DFT results

MoW3Se6Te2, two-dimensional (2D) nanosheet, uniaxially strained in-plane by -1%, normal to a shortest lattice vector
functional: PET-OMAD-S (machine-learned potential)
E_strained − E_unstrained: 1.161 meV/atom
in-plane uniaxial stress (+ tensile, − compressive): -1.120 N/m

Pb2FeNbO6 (P4/mmm), +3% shear strain between [001] and [100]
functional: PBEsol
mean nearest-neighbour distance: 2.101 Å
distance from iron to the closest atom in its first coordination shell: 1.977 Å
longest Fe bond length in the first coordination shell: 1.981 Å

iron arsenic sulfide (FeAsS) (P2_1/c)
functional: r2SCAN
remark: doubtful
calculated minimum vertical band gap: 0.988 eV
expt.: band gap = 0.78 eV

Cu2AlInTe4 (I-4)
functional: PBEsol
hole eff. mass (directional harmonic avg.): 0.150 m_e

Pt2SSe3 (P2/m), [010] axis strained uniaxially by -4.5%
functional: PBE+D3(BJ)
longest S bond length in the first coordination shell: 2.419 Å
average lateral strain: 2.062 %

orthorhombic antimony triselenide, (100) biaxial strain, ε = +1%
functional: HSE06@PBE
calculated electronic band gap: 1.4 eV
expt.: unstrained Sb2Se3 (Pnma): band gap = 1.2 eV (300 K)

Hf2TiCN2 (Imm2), (001) biaxial strain, ε = +2.25%
functional: PBEsol
mean atomic volume: 11 A^3/atom

GaB2N3 (Cmcm)
functional: LDA
calculated minimum vertical band gap: 2.562 eV